W2CoAl5 [#123], Ga incorporated on the Al sublattice (Ga_Al) (next to 8 Al and 4 W), substitution level 1/20
functional: LDA
remark: doubtful: it includes the strain energy of another functional's geometry
substitution energy: 0.3 eV

ordered Sn0.5Ge0.25Si0.25 [#160], Sb incorporated on the Sn sublattice (Sb_Sn) (next to 1 Si and 3 Sn), substitution level 1/14
functional: PW91
remark: doubtful: it includes the strain energy of another functional's geometry
substitution energy: 0.1 eV

InAlO3 [#194], Si incorporated on the Al sublattice (Si_Al), substitution level 1/6
functional: SevenNet-l3i5+D3(BJ) (machine-learned potential)
substitution energy: 2.0 eV

ordered Sn0.125Ge0.625Si0.25 [#156], As incorporated on the Sn sublattice (As_Sn), substitution level 1/4
functional: PET-OMAD-S (machine-learned potential)
substitution energy: 0.0 eV

Na2CaOF2 [#123], Ag incorporated on the Na sublattice (Ag_Na), substitution level 1/8
functional: GGA-PBE
substitution energy: 2.1 eV

rhombohedral antimony, substitutional Pb impurity (Pb_Sb), substitution level 1/32
functional: SevenNet-l3i5 (machine-learned potential)
substitution energy: 0.1 eV

ordered Si0.125Ge0.875 [#38], As incorporated on the Ge sublattice (As_Ge) (site 2 of 5), substitution level 1/28
functional: PET-MAD-S 1.6 (machine-learned potential)
substitution energy: 0.4 eV

2H ε-gallium(II) selenide, Fe incorporated on the Ga sublattice (Fe_Ga) (site 2 of 2), substitution level 1/16
functional: LDA
remark: doubtful: it includes the strain energy of another functional's geometry
substitution energy: 2.2 eV